Calculated properties

* InGaZnO4 (amorphous, quench rate = 270 K/ps), O atom (neighbours Ga at 1.82 Å (which has 4 O), In at 2.03 Å (4 O), Zn at 2.18 Å (3 O); 1.95 Å from the defect) at an O vacancy holding one H (charge 0; as H on metal; the missing O was bonded to 1 In, 1 Ga and 1 Zn; nearest metals Zn at 1.4 Å, Ga at 2.0 Å, In at 3.0 Å, In at 3.2 Å and Ga at 3.3 Å): r2SCAN meta-GGA (remark: not checked against measurements; a learned potential made the glass; it may ionize in a larger cell; this form is never the stable one in HSE06) A_iso(¹⁷O) -49.7 MHz, ¹⁷O hyperfine principal value (smallest in magnitude) -31.2 MHz, intermediate-magnitude ¹⁷O A-tensor principal component -31.7 MHz, largest-magnitude principal component of the oxygen-17 hyperfine interaction -86.3 MHz
* BF3 adsorbed on Si-CH3-terminated a-SiO2 (4.1 Si-CH3 nm⁻²), molecularly adsorbed at 0.69 per nm²: HSE06-D3//r2SCAN+rVV10 (remark: not checked against measurements; one small patch, and a learned potential made the glass; at best metastable, as a reacted form is lower in r2SCAN+rVV10) energy of adsorption, negative when adsorption is favorable -0.31 eV
* the reaction Ru(C2H5)Cp(CO)2* → Ru(C2H5)Cp(CO)* + CO* on Ru(10-11): rev-vdW-DF2 (remark: this method puts whole depositions too far uphill; a bond is so stretched that an adsorbate may be little more than its pieces) energy change of the surface reaction, each species adsorbed on its own -1.44 eV
* elemental silicon, S_Si: HSE06 hybrid DFT (remark: a further charge may be stable) q_max (stable charge states) 2 e, lowest stable charge state 0.00 e